Simulation summary

formula & space group & system & method & result \\
\hline
(11-20)-oriented Cd$_{2}$S$_{2}$SeSn surface & #156 & film 9.9 angstroms in thickness & r2SCAN+D3(BJ) & E$_{vac}$ − E$_{CBM}$ 4.17 eV \\
Mo$_{2}$Se$_{5}$Te$_{3}$VW & #6 & - & LAK & density of electronic states g(E) within roughly 0.4 eV on either side of the Fermi level 0.385 states/eV per atom \\